First-principles data

Calculations on the Li-Nb-Rh-In compound LiNbRhIn (F-43m) with r²SCAN yield an electronic part of the relative permittivity (εel) of 24.64, a frequency of the lowest Γ-point optical mode of 179 cm^-1 and a highest phonon frequency at Γ with the non-analytical term correction of 415 cm^-1.

With r²SCAN, we obtain for LiVO3 (R3c) an electronic part of the relative permittivity (εel) of 5.54.

Calculations on YTiNbO6 (yttrium titanium niobium oxide) (P21/c) with r²SCAN yield an electronic part of the relative permittivity (εel) of 5.36, a wavenumber of the softest optical phonon of 67 cm^-1 and a highest phonon frequency at Γ with the non-analytical term correction of 865 cm^-1.

Calculations on ThBe2C2 (thorium beryllium carbide) (P-3m1) with HSE06+D3 yield an electronic part of the relative permittivity (εel) of 13.96, a frequency of the lowest Γ-point optical mode of 194 cm^-1 and a highest phonon frequency at Γ with the non-analytical term correction of 854 cm^-1.

With r²SCAN, we obtain for CaBr2O4 (C2/m) an electronic part of the relative permittivity (εel) of 4.11, a frequency of the lowest Γ-point optical mode of 68 cm^-1 and a highest phonon frequency at Γ with the non-analytical term correction of 714 cm^-1.

Calculations on AgLuTe2 (R-3m) with r²SCAN yield an electronic part of the relative permittivity (εel) of 9.76, a frequency of the lowest Γ-point optical mode of 39 cm^-1 and a highest phonon frequency of 155 cm^-1.

With GGA-PBEsol, we obtain for NaLiMoO4 (sodium lithium molybdenum oxide) (Imma) an electronic part of the relative permittivity (εel) of 3.17, a frequency of the lowest Γ-point optical mode of 85 cm^-1, a highest phonon frequency at Γ with the non-analytical term correction of 912 cm^-1 and a ν(Li) for oscillation in unison with its own images of 252 cm^-1.

Calculations on zinc tetracyanonickelate (P42/mmc) with r²SCAN yield an electronic part of the relative permittivity (εel) of 1.79, a frequency of the lowest Γ-point optical mode of 53 cm^-1 and a highest phonon frequency at Γ with the non-analytical term correction of 2273 cm^-1.